3C-SiC (F-43m), Al on Si's site, net spin 1 μB at charge 0 and 0 μB at charge -1
functional: DD-r2SCAN + one-dimensional multiphonon theory with HSE06 coupling
remark: from an extrapolated curve; near or past the s-wave limit, so it only shows fast capture; such values missed their lab check badly, and real capture can be far faster
direct multiphonon hole capture cross-section at 300 K, charge state -1: 8.5e-13 cm²

non-centrosymmetric orthorhombic Pca21 ZrO₂ co-substituted with N on 1.56% of the anion positions and F on 1.56% of the anion positions, Pbcm-mediated uniform switching, O displaced through the metal planes, Zr₃₂O₆₂NF supercell, no external stress
functional: r2SCAN+rVV10
volume per cation at the transition state: 33.20 Å^3
theoretical bandgap energy (at the transition state): 4.09 eV

x = 1.75 composition of a-SiOₓ modeled by Si₄₀O₇₀, reaction Si-Si + NH3 → Si-NH2 + H-Si of one molecule with one Si-Si bond, attack on Si bonded to 3 O and 1 Si at one representative 2.31 Å bond, displacing Si bonded to 3 O and 1 Si at 104°, 112° and 113° to the breaking bond
functional: PBE0-D3(BJ) on r2SCAN+rVV10 geometries
remark: the glass is a bond-switching model
theoretical zone-centre energy gap of the cell prior to the molecule's arrival: 6.37 eV
theoretical supercell band gap at Γ with the unreacted molecule nearby: 6.42 eV
theoretical HOMO–LUMO gap of the transition-state cell at Γ: 5.29 eV
theoretical cell bandgap at the Γ point after the reaction: 6.37 eV

HfZrO4 (Pc), vacancy of O next to a vacancy of O, on the O site with 2 Hf + 1 Zr neighbours at a mean 2.11 Å and the O site with 2 Hf + 2 Zr neighbours at a mean 2.19 Å, net spin 0 μB at charge -2 and 1 μB at charge -3
functional: HISS
remark: one charge is never the lowest (negative U); such values missed their lab check
E_rel (q = -2, from the q = -3 geometry): 0.90 eV
dimensionless Huang–Rhys coupling constant S for the defect relaxing in charge state -2 from its charge -3 geometry: 24
effective mode energy in charge state -2, one-dimensional -2/-3 configuration coordinate: 30 meV
E_rel (q = -3, from the q = -2 geometry): 0.73 eV
dimensionless Huang–Rhys coupling constant S for the defect relaxing in charge state -3 from its charge -2 geometry: 18
effective mode energy in charge state -3, one-dimensional -2/-3 configuration coordinate: 30 meV

SrTiO₃ in the cubic Pm-3m structure with 4.17% of the O atoms replaced by Cl (2.1×10²¹ cm⁻³), periodic charge-neutral doping, pristine r2SCAN lattice constants, SOC not included
functional: HSE06 on r2SCAN geometries
remark: this method missed its lab check; forms that distort the whole host were lower
theoretical band gap change of the undoped host at the same electron concentration in a jellium background: 0.125 eV
optical effective mass for the same electron doping modelled by a uniform neutralising background instead of dopants: 0.715 m_0
unscreened plasma frequency of the undoped host with the same number of electrons in a jellium background: 2.01 eV

adsorbate-free W (110) facet, surface W atom (bonded to 10 W, and to N of the adsorbate; 0.2 Å above the adsorbate-free surface's top heavy atom; one of 3 alike) beside intact adsorbed SiH(NMe2)3, adsorption density 0.88 nm⁻²
functional: r2SCAN on r2SCAN+rVV10 geometries
remark: at best metastable, as a reacted form is lower
Bader effective charge of tungsten in the ground state: 0.27 e
Bader atomic charge q(W) in the core-hole final state, hole charge counted: -0.34 e
max–min spread in initial-state W 4f7/2 chemical shifts among like atoms: 0.14 eV

splitting of SiH₂Cl₂* into SiHCl₂* and H* on Si-terminated RhSi(011) in the MnP structure type, indexed with b < a < c, precovered by 12.6 Si per square nanometre, periodic surface cell of 1.58 square nanometres
functional: harmonic transition-state theory on r2SCAN+rVV10//rev-vdW-DF2
remark: the same calculation in rev-vdW-DF2 missed its lab check on clean surfaces' barriers; the search may have missed a lower arrangement of the layer
log₁₀ of the forward rate constant kf (s⁻¹) at 200 °C: 7.5
log₁₀ of the forward rate constant kf (s⁻¹) at 300 °C: 8.1
log₁₀ of the forward rate constant kf (s⁻¹) at 400 °C: 8.6
log10(k_rev/s⁻¹) at 300 °C, per site at unit coverages: 0.4
log10 γ at 300 °C, γ = reaction probability per gas-surface collision: -4.2

pristine β-Ga₂O₃(010), surface Ga atom (bonded to 4 O; 0.7 Å below the adsorbate-free surface's top heavy atom) beside reacted AsH3 (split into AsH2 (on Ga) and H (on O)), adsorption density 0.73 nm⁻²
functional: HSE06 ΔSCF on r2SCAN+rVV10 geometries
remark: its lab check passed, but had no case like this; the surface is metastable, as it has a lower form; other products may be lower
Ga 2p3/2 BE shift from the substrate signal: 0.96 eV

aqueous cleavage of the Si-O bond of Si(OH)-O at a corner of the cube Si8O12, whose other corners bear H (a cluster model of SiO2) by HF2⁻, 3 additional explicit water molecules, 1 M etchant, associative mechanism
functional: PBE0-D3(BJ)/SMD//B3LYP-D4
remark: this method missed its lab check
effective activation Gibbs energy at 25 °C (maximum rise above the lowest preceding minimum, reactants included): 59.7 kJ mol⁻¹

aqueous cleavage of the Sc-N bond of ScF₂(H₂O)-NHSc(OH)₂(H₂O) (a cluster model of ScN) by H₂O₂ (keeping its O-O bond), pathway with the entering group first bound to the metal, at 1 M etchant with 3 more explicit waters
functional: LC-ωPBE-D3(BJ)/SMD//B3LYP-D4
remark: this method missed its lab check; the change with temperature is unreliable; the metal has fewer neighbors than in many solids, so may react far more easily than its film; the metal may hold too few waters; ωB97M-V's barriers on metals are below measured ones; forms with a further bridge, which can be much lower, were left out
log10 k (Eyring, per bond, k in s⁻¹, 80 °C, 1 M etchant): 6.2

O vacancy close to the o-HfO₂(100)/a-SiO₂ heterointerface, in o-HfO₂, 0.7 Å away from interface 1
functional: r2SCAN
remark: one site in one model; shallow levels aren't counted; a lower state of another sort isn't counted
q_stable at EF = E_VBM of orthorhombic HfO₂: 2 e
most stable charge state for EF at the conduction band minimum of orthorhombic HfO₂: 0.00 e

amorphous Ga-Zn mixed oxide with a molar Ga-to-Zn ratio of 5:1, Ga atom (bonded to 4 O at 1.82 to 1.91 Å), defect-free, melt-quenched sample 4
functional: r2SCAN with semicore states
remark: such values missed their lab check; a learned potential made the glass
C_Q(⁷¹Ga): 17.2 MHz

RuSi (ruthenium monosilicide) (Pm3̄m, no. 221), pure shear stress on the (110) plane in the [11̄1] direction
functional: RPBE
remark: the same calculation in r2SCAN missed its lab check; in r2SCAN an instability sets in before the peak
ideal shear strength (ISS) taken as the first peak in true stress: 16.2 GPa

NF₃ on the aminated (001) surface of monoclinic HfO₂, carrying 3.8 bridging NH₂ and 3.8 bridging OH groups per nm², intact molecule, surface coverage 0.95 nm^-2
functional: r2SCAN+rVV10
remark: the surface is metastable, as it has a lower form; at best metastable, as a reacted form is lower in r2SCAN+rVV10
Bader charge on the adsorbate (net, positive for electron loss): -0.03 e
shift in the local vacuum level above the surface upon adsorption: -0.07 eV

amorphous Si3N4 with 4.3 F and 4.3 NH per nm², band of the bend of NH bonded to two Si (mixed with the antisymmetric Si-N stretch of NH bonded to two Si; the higher in wavenumber of 2 such; 4 modes per cell), slab model with a cell area of 1.2 nm²
functional: r2SCAN+rVV10
remark: one small patch, and a learned potential made the glass
weight of the assigned motion in the band: 78 %

bixbyite In2O3 (Ia-3), Mg on In's site next to Zr on In's site, charge +1, spin 1/2, on the In site with 6 O at a mean 2.18 Å and the In site with 6 O at a mean 2.19 Å, about C1 symmetry, nucleus: In with 5 O at 2.09 to 2.19 Å, 2.58 Å from the atom with the most spin
functional: DD-PBE0 on HSE06 geometries
¹¹⁵In nuclear quadrupole coupling constant: 146 MHz
net unpaired spin inside the atomic Voronoi polyhedron: -0.005 electrons